DFT results

Task: estimate the ωB97M-V//ωB97X-D3(BJ) result for gaseous Hthd (name: 2,2,6,6-tetramethyl-3,5-heptanedione (enol)) (remark: more diffuse functions might bind the anion more; the ion is at best metastable; a dipole-bound anion wouldn't show in this basis).
Answer: electron affinity E(optimized neutral) − E(optimized anion) 0.00 eV

Q: What does PBE0-D3(BJ)//ωB97X-D3(BJ) give for gaseous Co(MeCp)(CO) (name: carbonyl(methylcyclopentadienyl)cobalt) (remark: not checked against measurements)?
A: The electron affinity E(optimized neutral) − E(optimized anion) is 0.77 eV and the E(neutral) − E(anion) at the anion's equilibrium geometry is 1.26 eV.

Task: estimate the CCSD(T)//ωB97X-D3(BJ) result for gaseous InMe(AsH3) (name: (arsine)(methyl)indium) (remark: not checked against measurements; more diffuse functions might bind the anion more).
Answer: electron affinity E(optimized neutral) − E(optimized anion) 0.13 eV and E(neutral) − E(anion) at the anion's equilibrium geometry 0.24 eV

Task: estimate the ωB97M-V//ωB97X-D3(BJ) result for gaseous WO2(OtBu) (name: (tert-butoxo)dioxotungsten) (remark: not checked against measurements).
Answer: electron affinity E(optimized neutral) − E(optimized anion) 2.08 eV